crystal & space group & case & theory & remark & result \\
\hline
LaScAsTe & #160 & - & vdW-DF-C09 & - & formation energy -1.5 eV atom⁻¹ \\
BaSr₅SSe₃Te₂ & #8 & uniaxial strain ∥ [100]: -2.4% & HSE06 & - & calculated band gap 2.6 eV \\
BaMgAg & P4/nmm & - & HSEsol & - & calculated band gap 0.0 eV \\
Mg₅C & #166 & - & rVV10 & - & softest optical mode frequency at q = 0 (negative if unstable) 69.61 1/cm \\
LaCl₂Br & #166 & - & PET-MAD-S 1.6+D3(BJ) (machine-learned potential) & - & softest optical mode frequency at q = 0 (negative if unstable) 43.25 1/cm \\
KZn₄P₂As & #123 & - & PBEsol+SOC & - & compression modulus 40 GPa \\
YSc₂Rh₃ & #123 & - & HSE06 & doubtful: it includes the strain energy of another functional's geometry & formation energy -1.2 eV atom⁻¹ \\
RbScGeCl6 & P312 & -0.75% biaxial strain in the (10-10) plane & evGW0@r2SCAN & - & calculated band gap 6.3 eV \\